Computed values

BaHCl (space group P4/nmm) by DFT (r2SCAN) -> phonon free energy Fph(50 K) 62 meV/atom, phonon free energy Fph(100 K) 58 meV/atom, phonon free energy Fph(200 K) 40 meV/atom, phonon free energy Fph(298 K) 14 meV/atom, phonon free energy Fph(600 K) -103 meV/atom, phonon free energy Fph(1000 K) -312 meV/atom
Sr7Y6SF30 (space group R-3) by DFT (r2SCAN) -> phonon free energy Fph(50 K) 45 meV/atom, phonon free energy Fph(100 K) 43 meV/atom, phonon free energy Fph(200 K) 30 meV/atom, phonon free energy Fph(298 K) 8 meV/atom, phonon free energy Fph(600 K) -101 meV/atom, phonon free energy Fph(1000 K) -303 meV/atom
KBeF₃ (potassium trifluoroberyllate) (space group P2₁2₁2₁) by DFT (r2SCAN) -> phonon free energy Fph(50 K) 64 meV/atom, phonon free energy Fph(100 K) 61 meV/atom, phonon free energy Fph(200 K) 47 meV/atom, phonon free energy Fph(298 K) 26 meV/atom, phonon free energy Fph(600 K) -77 meV/atom, phonon free energy Fph(1000 K) -268 meV/atom
scheelite-type SrZnF₄ by DFT (r2SCAN) -> phonon free energy Fph(50 K) 43 meV/atom, phonon free energy Fph(100 K) 40 meV/atom, phonon free energy Fph(200 K) 24 meV/atom, phonon free energy Fph(298 K) -1 meV/atom, phonon free energy Fph(600 K) -118 meV/atom, phonon free energy Fph(1000 K) -331 meV/atom
Co2Al5 (space group P63/mmc) by DFT (r2SCAN) -> phonon free energy Fph(50 K) 50 meV/atom, phonon free energy Fph(100 K) 49 meV/atom, phonon free energy Fph(200 K) 39 meV/atom, phonon free energy Fph(298 K) 20 meV/atom, phonon free energy Fph(600 K) -76 meV/atom, phonon free energy Fph(1000 K) -262 meV/atom
K2SrNi(NO2)6 (space group Fm-3) by r2SCAN+U -> phonon free energy Fph(50 K) 86 meV/atom, phonon free energy Fph(100 K) 83 meV/atom, phonon free energy Fph(200 K) 70 meV/atom, phonon free energy Fph(298 K) 50 meV/atom, phonon free energy Fph(600 K) -47 meV/atom, phonon free energy Fph(1000 K) -227 meV/atom
BaTiIrO₆ (space group P312) by DFT (r2SCAN) -> phonon free energy Fph(50 K) 64 meV/atom, phonon free energy Fph(100 K) 61 meV/atom, phonon free energy Fph(200 K) 49 meV/atom, phonon free energy Fph(298 K) 30 meV/atom, phonon free energy Fph(600 K) -65 meV/atom, phonon free energy Fph(1000 K) -248 meV/atom
cristobalite-like germanium(IV) selenide (space group I4̄2d) by r2SCAN+rVV10 -> phonon free energy Fph(50 K) 29 meV/atom, phonon free energy Fph(100 K) 23 meV/atom, phonon free energy Fph(200 K) 0.0 meV/atom, phonon free energy Fph(298 K) -34 meV/atom, phonon free energy Fph(600 K) -181 meV/atom, phonon free energy Fph(1000 K) -434 meV/atom
Ti4C3N (space group Pm-3m) by DFT (r2SCAN) -> phonon free energy Fph(50 K) 82 meV/atom, phonon free energy Fph(100 K) 81 meV/atom, phonon free energy Fph(200 K) 77 meV/atom, phonon free energy Fph(298 K) 67 meV/atom, phonon free energy Fph(600 K) 2 meV/atom, phonon free energy Fph(1000 K) -137 meV/atom
kieserite-type ZnSeO₄·H₂O by DFT (r2SCAN) -> phonon free energy Fph(50 K) 127 meV/atom, phonon free energy Fph(100 K) 125 meV/atom, phonon free energy Fph(200 K) 116 meV/atom, phonon free energy Fph(298 K) 102 meV/atom, phonon free energy Fph(600 K) 27 meV/atom, phonon free energy Fph(1000 K) -120 meV/atom
B₆P (boron subphosphide) (space group R3̄m) by DFT (r2SCAN) -> phonon free energy Fph(50 K) 128 meV/atom, phonon free energy Fph(100 K) 128 meV/atom, phonon free energy Fph(200 K) 126 meV/atom, phonon free energy Fph(298 K) 122 meV/atom, phonon free energy Fph(600 K) 85 meV/atom, phonon free energy Fph(1000 K) -11 meV/atom
ZnCoCr₄O₈ (space group F4̄3m) by r2SCAN+U -> phonon free energy Fph(50 K) 75 meV/atom, phonon free energy Fph(100 K) 74 meV/atom, phonon free energy Fph(200 K) 69 meV/atom, phonon free energy Fph(298 K) 56 meV/atom, phonon free energy Fph(600 K) -15 meV/atom, phonon free energy Fph(1000 K) -165 meV/atom